Simulation summary

A molybdenum substitutional on palladium (10-fold site) in Pd3S (Cmcm, no. 63) (1 out of 24) was studied in GGA-PBEsol, where its substitution energy equals 0.49 eV.

Within r²SCAN, Ba3Ag7In2 (R-3m, no. 166) is found to have a density of states within about 0.4 eV of the Fermi level of 0.478 states/eV per atom, a shear modulus (Hill average) of 11.74 GPa, a Young's modulus (Hill average) of 32.01 GPa, a Poisson's ratio (Hill average) of 0.363, a longitudinal speed of sound in a polycrystal of 2.694 km/s and a transverse speed of sound in a polycrystal of 1.250 km/s.

Ta3Mo5 (I4mm, no. 107) was studied in LDA (remark: doubtful: it includes the strain energy of another functional's geometry), where its formation energy equals -0.12 eV/atom.

Within rMS-RPBEl, Sc8Co6GaGe (I4/mmm, no. 139) is found to have a magnetic moment of 0.17 μB/atom.

Pb2CGe (R3m, no. 160) was studied in r²SCAN+D3(BJ) (remark: doubtful: it includes the strain energy of another functional's geometry), where its formation energy equals 0.98 eV/atom.

Fe5Si(101) surface (P4/mmm, no. 123) (10.6 Å thick film) was studied in HSEsol, where its density of states within about 0.2 eV of the Fermi level equals 0.291 states/eV per atom, its spin polarisation near the Fermi level equals -31.01 % and its largest spin moment on one atom equals 3.205 μB.

Mo2STe2Se (Pm, no. 6) was studied in r²SCAN+rVV10, where its mean distance from Te to its 3 nearest neighbours equals 2.846 Å and its mean distance from Se to its 3 nearest neighbours equals 2.502 Å.

Cu2CdSnTe4 (Fmm2, no. 42) was studied in HSEsol, where its computed band gap equals 0.59 eV.